Within DFT-r2SCAN, a Ga substitutional on Sn (site 2 of 2) in SnSi2Ge3 [Pmm2] (1 in 8) is found to have a lattice parameter along the a axis of 4.036 Å, a b lattice parameter of 4.033 Å, a c of 17.29 Å, an average distance from the dopant site to its 4 nearest neighbors of 2.429 Å and a lattice volume change on a per-atom basis of -1.010 %.
An O substitutional on N (site 3 of 4) in Ti2W5C3N4 [P3m1] (8.33% O) was studied in DFT-r2SCAN, where its lattice parameter along the a axis equals 2.893 Å, its c equals 19.78 Å, its average distance from the dopant site to its 6 nearest neighbors equals 2.221 Å and its lattice volume change on a per-atom basis equals 0.177 %.
Ti2TeSe6 [C2/m] was studied in r²SCAN+D3(BJ), where its lattice parameter along the a axis equals 16.41 Å, its b lattice parameter equals 3.675 Å, its c equals 7.546 Å, its ρ equals 5.246 g cm⁻³, its mean distance to the closest neighbouring atom equals 2.571 Å and its lattice angle β of the conventional cell equals 104.0 degrees.
BaCu6SeTe6 [P2] was studied in DFT-r2SCAN, where its lattice parameter along the a axis equals 6.943 Å, its b lattice parameter equals 6.971 Å, its c equals 7.046 Å and its lattice angle β of the conventional cell equals 91.25 degrees.
Within DFT-r2SCAN, a Sn substitutional on In (site 3 of 4) in LaY2In9 [P4/mmm] (1 in 18) is found to have a lattice parameter along the a axis of 4.659 Å, a c of 14.09 Å, an average distance from the dopant site to its 12 nearest neighbors of 3.294 Å and a lattice volume change on a per-atom basis of 0.447 %.
A Zn substitutional on Ga in RuGa2 [Fddd] (1 in 32) was studied in DFT-r2SCAN, where its lattice parameter along the a axis equals 4.714 Å, its b lattice parameter equals 8.175 Å, its c equals 8.710 Å, its average distance from the dopant site to its 10 nearest neighbors equals 2.656 Å and its lattice volume change on a per-atom basis equals -0.092 %.
P substituting for N (site 2 of 2) in Sc5MoN6 [C2/m] (1 in 18) was studied in DFT-r2SCAN, where its lattice parameter along the a axis equals 5.507 Å, its b lattice parameter equals 9.523 Å, its c equals 5.507 Å, its average distance from the dopant site to its 6 nearest neighbors equals 2.386 Å and its lattice volume change on a per-atom basis equals 3.393 %.
Within DFT-r2SCAN, Hf4ZnGaN2 [P-6m2] is found to have a lattice parameter along the a axis of 3.217 Å and a c of 13.78 Å.
Within DFT-r2SCAN, La4YGa5 [P4/mmm] is found to have a lattice parameter along the a axis of 3.710 Å, a c of 18.84 Å, a ρ of 6.357 g cm⁻³, a mean distance to the closest neighbouring atom of 3.203 Å and a minimum interatomic distance of 3.086 Å.
Within DFT-r2SCAN, Cu3VS2Te2 [Cmm2] is found to have a lattice parameter along the a axis of 7.798 Å, a b lattice parameter of 8.203 Å and a c of 5.620 Å.
Cu3AsS4 [I-42m] was studied in DFT-PBEsol, where its lattice parameter along the a axis equals 5.230 Å and its c equals 10.42 Å. As measured, it has a = 5.289, c = 10.44 Å (luzonite).
Within DFT-HSE06, a N substitutional on O (2-fold site) in SbTaO4 [Pnna] (6.25% N) is found to have a lattice parameter along the a axis of 5.594 Å, a c of 4.947 Å, an average distance from the dopant site to its 2 nearest neighbors of 2.139 Å and a lattice volume change on a per-atom basis of 0.893 %.